First-principles data

crystal, symmetry, case, functional, cleaving energy [J m-2]
BiSbSeTe2, R3m, "sheet, 1 layer", PBE+D3, 0.5
1T-PtSSe, -, "sheet, 3 layers", PBE+D3(BJ), 0.7
graphite (C), P63/mmc, "sheet, 4 layers", r²SCAN+rVV10, 0.4
SnSSe, Cm, "sheet, 2 layers", r²SCAN+D3(BJ), 0.3
molybdomenite (PbSeO3), -, "sheet, 1 layer", DFT-LDA, 0.9
MoTe4Br, P-1, "sheet, 1 layer", DFT-LDA, 0.3
PdTaNbSe6, Cm, "sheet, 1 layer", PBE+D3(BJ), 0.5
WS2, P63/mmc, "sheet, 1 layer", MACE-MPA-0+D3(BJ) (machine-learned potential), 0.5
2H-NbS2, P63/mmc, "sheet, 2 layers", r²SCAN+D3(BJ), 0.5
ordered AlTe0.5Se0.5, R3m, "sheet, 3 layers", PBE+D3(BJ), 0.3
H2ZnO2, P-3m1, "sheet, 2 layers", PBE+D3(BJ), 0.6
CdI2-type HfS2, -, "sheet, 5 layers", vdW-DF2, 0.3
ordered Hf0.5Zr0.5SeTe, P2/m, "sheet, 1 layer", PBE+D3(BJ), 0.5
alpha-TiCl3, R-3, "sheet, 1 layer", rev-vdW-DF2, 0.2
ZrSnS4, P2/m, "sheet, 2 layers", PBE+D3(BJ), 0.4
CdCl2-type CdBr2, -, "sheet, 1 layer", PBE+D3(BJ), 0.2
Sn3S2Se4, C2/m, "sheet, 1 layer", PBE+D3(BJ), 0.3
CdH2O2, P-3m1, "sheet, 1 layer", rev-vdW-DF2, 0.5
CuSnO2, P4mm, "sheet, 2 layers", r²SCAN+D3(BJ), 0.3
beta-ZrNCl, -, "sheet, 1 layer", DFT-LDA, 0.2
Hf4PtS8Se2, Cm, "sheet, 1 layer", PET-MAD-S 1.6+D3(BJ) (machine-learned potential), 0.3
Bi2S3, R-3m, "sheet, 1 layer", rev-vdW-DF2, 0.3
ordered In0.5Ga0.5S0.5Se0.5, P63mc, "sheet, 1 layer", MACE-MPA-0+D3(BJ) (machine-learned potential), 0.3
HfZrS3Se, Pm, "sheet, 1 layer", PET-MAD-S 1.6+D3(BJ) (machine-learned potential), 0.3